{"compound": "ScBS3", "space_group": "I-4m2", "system": "Ge_B, 1-in-5 replacement", "method": "LDA", "remark": "doubtful: it includes the strain energy of another functional's geometry", "energy of substitution [eV]": -0.7}
{"compound": "Sc", "space_group": "Fm-3m", "system": "Hf_Sc, 1-in-27 replacement", "method": "GGA-PBE", "remark": "doubtful: it includes the strain energy of another functional's geometry", "energy of substitution [eV]": 0.1}
{"compound": "AlV2C MAX phase", "system": "P_C, 1-in-8 replacement", "method": "PBE+rVV10L", "remark": "doubtful: it includes the strain energy of another functional's geometry", "energy of substitution [eV]": 1.9}
{"compound": "CdHgSeTe", "space_group": "P3m1", "system": "In substituting for Cd, 1 in 9", "method": "GGA-PBE", "energy of substitution [eV]": 0.2}
{"compound": "MgCd2ZnO4", "space_group": "P3m1", "system": "La substituting for Mg, 1 in 4", "method": "PBEsol+D3", "remark": "doubtful: it includes the strain energy of another functional's geometry", "energy of substitution [eV]": -1.4}
{"compound": "BiSb3S2Te4", "space_group": "Cm", "system": "Pb substituting for Sb (site 3 of 3), 1 in 9", "method": "PBE+D3(BJ)", "remark": "doubtful", "energy of substitution [eV]": -0.6}
{"compound": "GeSi3O8", "space_group": "Cmmm", "system": "Nb_Ge, 1-in-4 replacement", "method": "PET-OMat-S+D3(BJ) (machine-learned potential)", "energy of substitution [eV]": -0.6}
{"compound": "Li-Ag-Al compound Li2AgAl", "space_group": "F-43m", "system": "Pb_Al, 1-in-8 replacement", "method": "PET-MAD-S 1.6 (machine-learned potential)", "energy of substitution [eV]": -0.2}
{"compound": "ZrTaC2", "space_group": "R-3m", "system": "Ti substituting for Ta, 1 in 7", "method": "PET-MAD-S 1.6 (machine-learned potential)", "energy of substitution [eV]": -0.7}
{"compound": "Ga6AsSb5", "space_group": "Pmm2", "system": "Hg substituting for Ga (site 1 of 4), 1 in 12", "method": "PW91", "remark": "doubtful: it includes the strain energy of another functional's geometry", "energy of substitution [eV]": 0.7}
{"compound": "TiVO4 (titanium vanadium oxide)", "space_group": "Cmmm", "system": "Cr_V, 1-in-4 replacement", "method": "GGA-PBEsol", "energy of substitution [eV]": 1.2}
{"compound": "CdMgSi2As4", "space_group": "I-4", "system": "Te_As, 1-in-20 replacement", "method": "GGA-PBE", "remark": "doubtful: it includes the strain energy of another functional's geometry", "energy of substitution [eV]": 0.8}
{"compound": "rutile SnO2", "space_group": "P42/mnm", "system": "In substituting for Sn, 1 in 8", "method": "LDA", "remark": "doubtful: it includes the strain energy of another functional's geometry", "energy of substitution [eV]": 2.4}
{"compound": "Al2AsSb", "space_group": "R3m", "system": "Sn_Sb, 1-in-7 replacement", "method": "LDA", "remark": "doubtful: it includes the strain energy of another functional's geometry", "energy of substitution [eV]": 1.2}
{"compound": "YScTa2O8 (yttrium scandium tantalum oxide)", "space_group": "P2", "system": "Zr_Sc, 1-in-4 replacement", "method": "r2SCAN+rVV10", "remark": "doubtful: it includes the strain energy of another functional's geometry", "energy of substitution [eV]": 1.9}
{"compound": "MoSSe", "space_group": "P-6m2", "system": "As_Se, 1-in-8 doping, with +2% equibiaxial strain parallel to (0001)", "method": "LDA", "remark": "doubtful: it includes the strain energy of another functional's geometry", "energy of substitution [eV]": 1.5}
{"compound": "HfTiO4 (hafnium titanium oxide)", "space_group": "I-4m2", "system": "In_Hf, 1-in-5 replacement", "method": "PET-OMat-S+D3(BJ) (machine-learned potential)", "energy of substitution [eV]": 7.6}
{"compound": "WGeSi", "space_group": "I4mm", "system": "Sb_Ge, 1-in-9 replacement", "method": "vdW-DF-C09", "remark": "doubtful: it includes the strain energy of another functional's geometry", "energy of substitution [eV]": 1.7}
{"compound": "Mo2SSe3", "space_group": "P3m1", "system": "W_Mo (next to 6 Se), 1-in-8 replacement", "method": "PBE+D3(BJ)", "energy of substitution [eV]": 0.4}
{"compound": "ZrTiH4 (zirconium titanium hydride)", "space_group": "C2/m", "system": "Bi_Zr, 1-in-4 replacement", "method": "PET-MAD-S 1.6 (machine-learned potential)", "remark": "doubtful", "energy of substitution [eV]": 3.9}
{"compound": "r-Al2Ti", "system": "Mo_Ti, 1-in-8 replacement", "method": "TPSS", "remark": "doubtful: it includes the strain energy of another functional's geometry", "energy of substitution [eV]": 0.8}
{"compound": "TaScGe2Te2", "space_group": "P4mm", "system": "Si_Ge, 1-in-8 replacement", "method": "GGA-PBEsol", "energy of substitution [eV]": 0.0}
{"compound": "MoWS3Se", "space_group": "P3m1", "system": "W-site vanadium, 1-in-4 replacement", "method": "r2SCAN+D3(BJ)", "energy of substitution [eV]": -0.3}
{"compound": "Hf2Zr3S10 (hafnium zirconium sulfide)", "system": "Se_S (site 2 of 5) in a sheet, 1-in-20 replacement", "method": "PET-OMat-S (machine-learned potential)", "energy of substitution [eV]": 0.3}